{"formula": "glassy In2O3", "case": "In atom (bonded to 6 O at 2.18 to 2.30 Å), quenched, defect-free, sample ID 6", "xc": "LAK on r²SCAN geometries", "remark": "such values missed their lab check, which had only other elements; a learned potential made the glass", "quadrupole coupling C_Q of ¹¹⁵In [MHz]": 123}
{"formula": "amorphous In-Ga-O with In:Ga = 1:2", "case": "In atom (bonded to 6 O; to 5 O without the defect; 2.84 Å from the defect) at an O vacancy (charge +2; the missing O was bonded to 3 Ga; nearest metals Ga at 1.9 Å, Ga at 2.2 Å, Ga at 2.6 Å, In at 2.8 Å and Ga at 3.1 Å)", "xc": "LAK on r²SCAN geometries", "remark": "such values missed their lab check, which had only other elements; a learned potential made the glass; includes a lasting rearrangement of the glass", "quadrupole coupling C_Q of ¹¹⁵In [MHz]": 141}
{"formula": "amorphous oxide with a metal composition of In:Ga:Zn = 3:1:1", "case": "In atom (bonded to 6 O at 2.09 to 2.35 Å), quenched, defect-free, sample ID 7", "xc": "LAK on r²SCAN geometries", "remark": "such values missed their lab check, which had only other elements; a learned potential made the glass; the sign means little, as η is near 1", "quadrupole coupling C_Q of ¹¹⁵In [MHz]": 122}
{"formula": "amorphous In-Ga-Zn oxide (In:Ga:Zn = 3:1:2)", "case": "In atom (bonded to 5 O; 2.77 Å from the defect) at interstitial H (charge -1; as a hydroxyl; nearest metals Ga at 2.3 Å, In at 2.6 Å, In at 2.8 Å, In at 2.8 Å and Ga at 3.0 Å)", "xc": "HSE06 on r²SCAN geometries", "remark": "such values missed their lab check, which had only other elements; a learned potential made the glass; it may ionize in a larger cell; metals trap two of the electrons, and in HSE06 such forms are almost never as stable as charge +1", "quadrupole coupling C_Q of ¹¹⁵In [MHz]": 115}
{"formula": "amorphous In-Ga-Zn oxide (In:Ga:Zn = 2:1:2)", "case": "In atom (bonded to 5 O; 3.28 Å from the defect) at an O vacancy (charge +2; the missing O was bonded to 2 In, 1 Ga and 1 Zn; nearest metals Ga at 1.6 Å, Zn at 1.9 Å, In at 2.5 Å, In at 2.7 Å and In at 3.3 Å)", "xc": "HSE06 on r²SCAN geometries", "remark": "such values missed their lab check, which had only other elements; a learned potential made the glass; includes a lasting rearrangement of the glass", "quadrupole coupling C_Q of ¹¹⁵In [MHz]": 112}
{"formula": "amorphous oxide with a metal composition of In:Ga:Zn = 4:1:1", "case": "In atom (bonded to 6 O; to 5 O without the defect; 3.92 Å from the defect) at an O vacancy holding one H (charge -1; as H on metal; the missing O was bonded to 4 In; nearest metals In at 1.6 Å, In at 2.0 Å, In at 2.3 Å, In at 2.7 Å and In at 3.8 Å)", "xc": "r²SCAN", "remark": "such values missed their lab check, which had only other elements; a learned potential made the glass; it may ionize in a larger cell; metals trap two of the electrons, and in HSE06 such forms are almost never as stable as charge +1", "quadrupole coupling C_Q of ¹¹⁵In [MHz]": -226, "field-gradient asymmetry η": 0.66}
{"formula": "amorphous oxide with a metal composition of In:Ga:Zn = 5:1:6", "case": "In atom (bonded to 6 O; 3.76 Å from the defect) at an O vacancy (charge 0; the missing O was bonded to 1 In and 3 Zn; nearest metals In at 1.8 Å, Zn at 1.9 Å, Zn at 2.1 Å, Zn at 2.7 Å and Zn at 3.7 Å)", "xc": "HSE06 on r²SCAN geometries", "remark": "such values missed their lab check, which had only other elements; a learned potential made the glass", "quadrupole coupling C_Q of ¹¹⁵In [MHz]": 203}
{"formula": "amorphous In-Zn oxide (In:Zn = 5:1)", "case": "In atom (bonded to 6 O; 3.94 Å from the defect) at interstitial H (charge +1; as a hydroxyl; nearest metals In at 2.6 Å, In at 2.7 Å, In at 2.7 Å, In at 2.8 Å and In at 2.8 Å)", "xc": "HSE06 on r²SCAN geometries", "remark": "such values missed their lab check, which had only other elements; a learned potential made the glass", "quadrupole coupling C_Q of ¹¹⁵In [MHz]": -254}
{"formula": "amorphous In-Ga-O with In:Ga = 1:5", "case": "In atom (bonded to 5 O; to 4 O without the defect; 3.99 Å from the defect) at interstitial H (charge -1; as H on metal; nearest metals Ga at 1.7 Å, In at 1.8 Å, Ga at 2.3 Å, In at 2.8 Å and Ga at 3.6 Å)", "xc": "r²SCAN", "remark": "such values missed their lab check, which had only other elements; a learned potential made the glass; usually not the lowest form at this charge", "quadrupole coupling C_Q of ¹¹⁵In [MHz]": 253, "field-gradient asymmetry η": 0.84}
{"formula": "amorphous In-Ga-O with In:Ga = 1:1", "case": "In atom (bonded to 6 O; 3.92 Å from the defect) at interstitial H (charge -1; as a hydroxyl; nearest metals Ga at 2.3 Å, In at 2.6 Å, In at 2.7 Å, Ga at 2.7 Å and Ga at 2.7 Å)", "xc": "r²SCAN", "remark": "such values missed their lab check, which had only other elements; a learned potential made the glass; metals trap two of the electrons, and in HSE06 such forms are almost never as stable as charge +1; includes a lasting rearrangement of the glass", "quadrupole coupling C_Q of ¹¹⁵In [MHz]": 129, "field-gradient asymmetry η": 0.30}
{"formula": "amorphous oxide with a metal composition of In:Ga:Zn = 2:3:1", "case": "In atom (bonded to 6 O at 2.04 to 2.40 Å), quenched, defect-free, sample ID 3", "xc": "r²SCAN with semicore states", "remark": "such values missed their lab check, which had only other elements; a learned potential made the glass", "quadrupole coupling C_Q of ¹¹⁵In [MHz]": 248}
{"formula": "glassy InGaZnO4", "case": "In atom (bonded to 5 O and 1 H; to 6 O without the defect; 2.25 Å from the defect) at an O vacancy with one H 3.4 Å away (charge -1; as H on metal; the missing O was bonded to 3 In and 1 Ga; the metals nearest to the vacant site are Ga at 1.5 Å, Zn at 1.9 Å, Ga at 2.2 Å, Zn at 3.2 Å and Ga at 3.3 Å)", "xc": "r²SCAN", "remark": "such values missed their lab check, which had only other elements; a learned potential made the glass; metals trap two of the electrons, and in HSE06 such forms are almost never as stable as charge +1", "quadrupole coupling C_Q of ¹¹⁵In [MHz]": 85, "field-gradient asymmetry η": 0.54}
{"formula": "amorphous In-Zn-O with In:Zn = 1:1", "case": "In atom (bonded to 5 O; to 6 O without the defect; 3.83 Å from the defect) at an O vacancy with one H 2.3 Å away (charge -1; as H on metal; the missing O was bonded to 1 In and 3 Zn; the metals nearest to the vacant site are In at 1.5 Å, Zn at 1.7 Å, Zn at 1.9 Å, Zn at 2.4 Å and Zn at 3.4 Å)", "xc": "r²SCAN", "remark": "such values missed their lab check, which had only other elements; a learned potential made the glass; it may ionize in a larger cell; metals trap two of the electrons, and in HSE06 such forms are almost never as stable as charge +1", "quadrupole coupling C_Q of ¹¹⁵In [MHz]": 167, "field-gradient asymmetry η": 0.83}
{"formula": "amorphous oxide with a metal composition of In:Ga:Zn = 10:1:1", "case": "In atom (bonded to 4 O; to 5 O without the defect; 2.34 Å from the defect) at an O vacancy (charge +2; the missing O was bonded to 3 In and 1 Ga; nearest metals Ga at 2.2 Å, In at 2.3 Å, In at 2.8 Å and Ga at 3.9 Å)", "xc": "r²SCAN", "remark": "such values missed their lab check, which had only other elements; a learned potential made the glass; includes a lasting rearrangement of the glass", "quadrupole coupling C_Q of ¹¹⁵In [MHz]": -175, "field-gradient asymmetry η": 0.44}
{"formula": "amorphous In-Ga oxide (In:Ga = 2:1)", "case": "In atom (bonded to 6 O; 2.93 Å from the defect) at interstitial H (charge -1; as a hydroxyl; nearest metals Ga at 2.5 Å, In at 2.5 Å, In at 2.9 Å, In at 2.9 Å and Ga at 2.9 Å)", "xc": "LAK on r²SCAN geometries", "remark": "such values missed their lab check, which had only other elements; a learned potential made the glass; metals trap two of the electrons, and in HSE06 such forms are almost never as stable as charge +1; includes a lasting rearrangement of the glass", "quadrupole coupling C_Q of ¹¹⁵In [MHz]": 259}
{"formula": "amorphous In-Ga-O with In:Ga = 3:1", "case": "In atom (bonded to 6 O at 2.10 to 2.42 Å), quenched, defect-free, sample ID 7", "xc": "r²SCAN with semicore states", "remark": "such values missed their lab check, which had only other elements; a learned potential made the glass; the sign means little, as η is near 1", "quadrupole coupling C_Q of ¹¹⁵In [MHz]": -235}